Simulation summary

| crystal | space group | case | method | remark | ⁴⁵Sc principal hyperfine coupling constant (smallest in magnitude) [MHz] | middle-magnitude principal ⁴⁵Sc HFCC [MHz] | largest-magnitude principal value of the ⁴⁵Sc hyperfine tensor [MHz] | ⁴⁵Sc contact hyperfine coupling due to core spin polarization [MHz] |
|---|---|---|---|---|---|---|---|---|
| monoclinic HfO2 | P21/c | Nb on Hf's site next to Sc on Hf's site, charge +1, spin 1/2, about C1 symmetry, nucleus: Sc with 7 O at 2.12 to 2.28 Å, part of the defect, 2.19 Å from the atom with the most spin | DFT-HSE06 | transition-metal guests' couplings missed their lab check | -11.1 | -12.4 | -12.7 | 1.11 |
| 4H-SiC | P6$_{3}$mc, no. 186 | aluminum–scandium defect pair ($\mathrm{Al_{Si}}$–$\mathrm{Sc_{Si}}$), 4H polytype, charge -1, spin 1/2, on the hexagonal site of Si and the quasi-cubic site of Si, about Cs symmetry, nucleus: Sc with 4 C at 2.09 to 2.17 Å, part of the defect, 2.14 Å from the atom with the most spin | DFT-HSE06 | transition-metal guests' couplings missed their lab check | 47.3 | 49.9 | 147 | -15.1 |